Formula, Space group, Case, Method, Remark, Result
V_O near the nitrided SiO2/polar-face 4H-SiC interface, -, "d = 5.5 Å into a-SiO2 from interface #1, 4H-SiC(0001) (Si face)/SiO2 (nitrided), site CN = 2 (Si)", DFT (r2SCAN), one site in one model; a metastable level in HSE06; not converged with the cell's size; the same calculation in HSE06 missed its lab check, position of the +2/+1 charge transition level relative to the valence-band maximum of 4H-SiC 0.53 eV
gaseous RuO(tmm)(CO)2, -, tmm: trimethylenemethane, PBE0-D3(BJ)//ωB97X-D3(BJ), "the singlet is spin-contaminated, so the true gap may be twice this; a species has a lower, rearranged form", singlet–triplet energy difference (singlet minus triplet) 30.1 kJ mol⁻¹
anatase phase of TiO2, -, "(100) film at -3% biaxial strain, space group Imma, the ideal anatase cell's axes", r2SCAN+rVV10, this method missed its lab check; its symmetry isn't settled; r2SCAN+rVV10 missed a lab check of how strain shifts anatase's soft mode, wavenumber of the soft transverse optical phonon polarised along a 166 cm-1; soft phonon frequency for polarization along b 299 cm-1; soft-mode frequency (E ∥ c) 378 cm-1; proportion of the ionic dielectric response along a arising from the soft phonon 0.91; fraction of the b-axis ionic permittivity due to the soft mode 0.58; Δε_soft/ε_ion along c 0.98
polar orthorhombic (Pca21) ZrO2 with Sc on 6.25% of the cation sites and Ta on 6.25% of the cation sites, -, "cell and ions relaxed to zero stress, single Zr28Sc2Ta2O64 SQS cell, single-domain state, 1 along the long axis, 3 along P measured from the fluorite phase", DFT (LDA), not checked against measurements, C44 86 GPa; C55 93 GPa; C66 130 GPa
rock-salt MgO with 4 Be for Mg in 16 formula units, -, "one quasi-random cell, (111) film clamped to the lattice of NbN, space group P1", r2SCAN+rVV10, not checked against measurements; the rock-salt cell is probably only metastable; the rock-salt cell is far from its ideal form; for one orientation of the dopants, fraction of O character at the top of the valence band 0.97; fraction of O character at the bottom of the conduction band 0.57; fraction of Mg character at the bottom of the conduction band 0.35; fraction of Be character at the bottom of the conduction band 0.08
the gas-phase ion-pair formation e⁻ + Sn(allyl) → Sn⁺ + allyl⁻ + e⁻, -, -, CCSD(T)//ωB97X-D3(BJ), not checked against measurements, thermochemical threshold Eth(0 K) 8.70 eV
gaseous WOBr4, -, name: tetrabromooxotungsten, ωB97X-D3(BJ), -, Hirshfeld charge q(W) 0.59 e; Hirshfeld charge q(O) -0.22 e; partial charge per Br atom (Hirshfeld) -0.09 e
CuAl2, #140, "freestanding 0.99-nm-thick (110)-oriented thin film, atomic layers: 9, termination: Al on both faces, as-cut spacing to next Al layer: 1.35 Å, adsorbate: ordered F on top face, coverage: 4.9 atoms/nm², temperature: 300 K, transport direction: [1-1-1]", RPBE on rescaled r2SCAN geometries, not checked against measurements, ballistic conductance per unit width at E − EF = -0.2 eV 7.86 G₀/nm; ballistic conductance per unit width at E − EF = -0.1 eV 7.84 G₀/nm; ballistic conductance per unit width at E − EF = +0.1 eV 7.22 G₀/nm; ballistic conductance per unit width at E − EF = +0.2 eV 6.94 G₀/nm
H-terminated Si(001)-(2×1) except at the reaction site, -, "reaction SiH3* + H* → SiH2* + H2(g) (elimination from an adsorbed fragment; the group's H leaves with the other site's H, and its Si atom bonds to that site) at neighbouring atoms of two dimers in one row (Si-SiH3 and Si-H), slab model with a 2.36 nm² lateral cell", transition-state theory on ωB97M-V//r2SCAN+rVV10, not checked against measurements, "log₁₀ of the first-order rate constant for barrier crossing at 400 °C, in s⁻¹ -12.9; log₁₀ of the first-order rate constant for barrier crossing at 600 °C, in s⁻¹ -7.0; log₁₀ of the first-order rate constant for barrier crossing at 800 °C, in s⁻¹ -3.3; log₁₀ of the first-order rate constant for barrier crossing at 1000 °C, in s⁻¹ -0.8"
Ti2AlC, P63/mmc, interstitial Ag, optB86b-vdW on r2SCAN geometries, not checked against measurements, impurity formation energy of Ag with μ_Ag = E_bulk(Ag) 1.18 eV
amorphous Ta2O5 with 4.7 OH per nm², -, "(1-ethyl-1,4-cyclohexadiene)(ethylbenzene)ruthenium adsorbed, 1.27 nm² cell, gas at 10 Pa", transition-state theory on ωB97M-V//r2SCAN+rVV10, not checked against measurements; one patch of a glass that a learned potential made; the slab has a lower form, "lg θeq for molecular adsorption at 250 °C, with no reactions considered -0.4"
[Mn(C6H4N3)(H2O)5]⁺ dissolved in water, -, "octahedral, sextet, ligand bound by 1 ring N; ligand, in any protonation state: benzotriazole", ωB97M-V/SMD//B3LYP-D4 with no outer waters, a structure keeps a stray imaginary mode, Mn–N(ring) Wiberg bond index 0.20; min. Mn–O(aqua) Wiberg bond order (WBO) 0.14; Mn–H₂O Wiberg bond order (highest value) 0.16
the gas-phase dissociation GaH2(OH2)⁻ (in loosely held pieces) → GaH(OH2)⁻ (as loosely held pieces) + H, -, -, ωB97M-V//ωB97X-D3(BJ), not checked against measurements, dissociation energy (T = 0 K) 2.85 eV
wurtzite GaN, #186, "Mg_Ga-Sc_Ga complex, charge -1, Cs symmetry, local vibrational mode: the 2nd highest of 3, in a phonon gap", RPBE at r2SCAN's lattice, "its lab check passed, but had no case like this", wave number within the harmonic approximation 366 cm-1
α-Al2O3, #167, "Si_O defect, charge state +4, off-site Si (interstitial–vacancy-like), free-carrier scattering neglected, directionally averaged", r2SCAN + T-matrix and Boltzmann transport, this method missed its lab check on dopants that give free carriers; the defect's scattering is probably a little low, number density of defects degrading the 300 K lattice thermal conductivity by 10% 1.5e+19 per cm³; number density of defects degrading the 300 K lattice thermal conductivity by 50% 2.2e+20 per cm³
the reaction IrO2* → IrO* + O* on Ir(211), -, -, r2SCAN+rVV10//rev-vdW-DF2, the same calculation in rev-vdW-DF2 missed its lab check, activation energy from the adsorbed reactant 0.49 eV
bare NiAl (110) substrate, -, "C atom (bonded to 3 H, and to Al and 2 Ni of the surface) of intact adsorbed CH3, coverage = 1.08/nm2", r2SCAN+rVV10, -, minimum C–H bond length 1.10 Å; largest bond length d(C–H) 1.11 Å; d(C–Al_surf) 2.16 Å; shortest adsorbate–surface C–Ni distance 2.24 Å; distance from C to the farthest surface Ni atom bonded to it 2.25 Å; Δz above the uppermost heavy atom of the adsorbate-free surface 1.6 Å
shandite-type Rh3In2S2, -, r2SCAN lattice parameters and atomic positions, HSE06 + Boltzmann transport with a constant relaxation time, the same calculation in r2SCAN missed its lab check on Hall coefficients for a constant mean free path, "295 K ordinary Hall coeff. (low field, B along a, − for electrons, + for holes) 6.15 ×10⁻¹⁰ m³/C; 295 K low-field ordinary Hall coefficient (B along c, electrons negative, holes positive) 8.69 ×10⁻¹⁰ m³/C; direction-averaged ordinary low-field Hall coefficient RH at 295 K (negative for electrons) 7.00 ×10⁻¹⁰ m³/C"
amorphous InGaZnO_x (In/Ga/Zn molar ratio 5/1/6), -, "O atom (neighbours Zn at 1.95 Å (which has 4 O), Zn at 1.95 Å (4 O), Zn at 2.02 Å (4 O), In at 2.26 Å (6 O); 2.46 Å from the defect) at an O vacancy holding two H (charge +1; as two H on metals; the missing O was bonded to 2 In and 1 Ga; nearest metals Ga at 1.7 Å, In at 2.1 Å, Zn at 3.1 Å, In at 3.3 Å and Zn at 3.3 Å)", DFT (r2SCAN), a learned potential made the glass; the structure isn't a minimum in HSE06; this form is never the stable one in HSE06, integrated s spin density within the atom's PAW sphere 0.005 electrons; on-site p spin magnetisation within the PAW radius 0.098 electrons
gas-phase ligand exchange Pt(MeCp)(CH3)3 + SiH2Cl2 → Pt(MeCp)(CH3)2Cl + SiH2ClCH3, -, -, ωB97X-D3(BJ), -, "ΔS‡(298 K, 1 bar) relative to separated reactants on the singlet surface -195.1 J/(mol K); ΔZPVE from the separated reactants to the singlet TS 3.9 kJ mol⁻¹"
structure with 4 atomic layers of rocksalt TiC (001) sandwiched between hcp ruthenium (0001) leads, -, "stack listed bottom to top, 15:10:15 surface unit cells, maximum strain 1.8%, twist between close-packed rows of successive crystals 4° then 4°", LAK + Landauer transport, the same calculation in r2SCAN missed its lab check on sharp joins of pure metals; an idealized interface, area-normalized resistance 2.67 fΩ m²; average reflection probability R 81.9 %; G/A (Landauer) 0.3064 ×10¹⁵ S/m²
the gas-phase dissociative electron attachment e⁻ + GeMe2(SiH3) → GeMe2 + SiH3⁻, -, -, PBE0-D3(BJ)//ωB97X-D3(BJ), not checked against measurements; a structure keeps a stray imaginary mode, thermochemical threshold Eth(0 K) 0.69 eV
reaction Ir(EtCp)(cod)(g) + AlH3(N(CH3)3)(g) → IrAl(s) + cyclo[C(CHCH3)CHCHCHCH](g) + 5 C2H4(g) + HCN(g) + 2 H2(g), -, "cod: 1,5-cyclooctadiene", optB88-vdW//rev-vdW-DF2, "this method missed its lab check, putting depositions too far uphill", ZPE-uncorrected reaction energy (electronic energies only) 3.23 eV; ΔG at 200 °C with each gas at 1 bar -2.89 eV; ΔG at 300 °C with each gas at 1 bar -4.03 eV; ΔG at 400 °C with each gas at 1 bar -5.16 eV
clean Ru(0001), -, "reaction MoO2Cl2 → MoO2Cl2* (between the inhibitors) at a full inhibitor layer of (dimethylamino)trimethylsilane (bound by SiMe3(NMe2) → SiC5H14N* + ½ H2; 1.9 per nm²), 1.57 nm² supercell, gas pressure 10 Pa", transition-state theory on r2SCAN+rVV10, "not checked against measurements; a lower path may exist; from a constrained structure, not a true saddle; the inhibitors move aside, over an unknown barrier; the product can fall back, so it assumes a further step that takes 1 s; the top may be a constrained point on the way into the layer; with estimated vibrations", "log10 of the net turnover frequency in s⁻¹ at 250 °C, neglecting competing reactions 4.2; log10 of the net turnover frequency in s⁻¹ at 400 °C, neglecting competing reactions 3.8; log10 of the net turnover frequency in s⁻¹ at 550 °C, neglecting competing reactions 2.5"